Computed values

With Tersoff (force field), we obtain for ordered Ge0.6Si0.4 (space group R3m) (-1.6% biaxial strain in the (0001) plane) an E_strained − E_unstrained of 6.976 meV/atom and an average of the two in-plane principal stresses (tension taken as positive) of -3.313 GPa. Calculations on Mn2Fe3 (space group Fmmm) (-3.6% biaxial strain in the (001) plane, other dimensions held) with MEAM (force field) yield an E_strained − E_unstrained of 41.76 meV/atom and an average of the two in-plane principal stresses (tension taken as positive) of -17.14 GPa. Calculations on CoNiTi2O6 (space group R3) (+6.75% shear strain between [1-100] and [11-20]) with rigid-ion Morse (force field) yield an E_strained − E_unstrained of 14.76 meV/atom and a σ_shear of 6.663 GPa. Calculations on ordered Cd0.4Hg0.6Se0.4Te0.6 (space group Imm2) (-1.5% biaxial strain in the (001) plane) with PBEsol yield an E_strained − E_unstrained of 1.954 meV/atom and an average of the two in-plane principal stresses (tension taken as positive) of -0.631 GPa. With rigid-ion Morse (force field), we obtain for ordered Sr0.5Ba0.5ZrO3 (space group P4/mmm) (+6.75% shear strain between [001] and [100]) an E_strained − E_unstrained of 15.79 meV/atom and a σ_shear of 5.178 GPa. Calculations on Y2O3 (space group P-421c) (+2.4% biaxial strain in the (110) plane) with CHGNet 0.3.0 (machine-learned potential) yield an E_strained − E_unstrained of 7.780 meV/atom and an average of the two in-plane principal stresses (tension taken as positive) of 2.728 GPa. Calculations on ordered MoS0.5Se1.5 (space group P-6m2) (+1.5% biaxial strain in the (0001) plane) with PET-MAD-S 1.6+D3(BJ) (machine-learned potential) yield an E_strained − E_unstrained of 5.354 meV/atom and an average of the two in-plane principal stresses (tension taken as positive) of 2.804 GPa. Calculations on ordered W0.5Mo0.5Co3 (space group P-6m2) (-0.5% biaxial strain in the (0001) plane) with EAM (force field) yield an E_strained − E_unstrained of 0.696 meV/atom and an average of the two in-plane principal stresses (tension taken as positive) of -1.874 GPa.